First-principles data

With SevenNet-0 (machine-learned potential), we obtain for IrOSc3 in R-3c an elastic stiffness coefficient c44 of 70.72 GPa, a νH of 0.259, a polycrystalline P-wave velocity of 4.952 km s⁻¹, a polycrystalline shear wave velocity of 2.823 km s⁻¹ and a Debye temperature from elastic wave velocities of 375.2 K.
Calculations on Hf3Ni4Ta in P4/mmm with MACE-MPA-0 (machine-learned potential) yield an elastic stiffness coefficient c44 of 40.01 GPa, a νH of 0.379, a polycrystalline P-wave velocity of 3.894 km s⁻¹, a polycrystalline shear wave velocity of 1.721 km s⁻¹ and a Debye temperature from elastic wave velocities of 230.6 K.